With DFT-PBEsol, we obtain for hexagonal WN (space group P6$_{3}$mc) (-2.4% (10$\bar{1}$0) biaxial strain) a lattice parameter c of 6.262 Å, a mass per unit volume of 14.36 g/cc, an average nearest-neighbor distance of 1.959 Å, a minimum first-shell distance around N of 1.959 Å, a longest N bond length in the first coordination shell of 2.058 Å and an out-of-plane strain normal to (10$\bar{1}$0) of 3.571 %. Measurements on unstrained WN (phase not stated) find a density of 15940 kg/m³, or 15.94 g/cm³.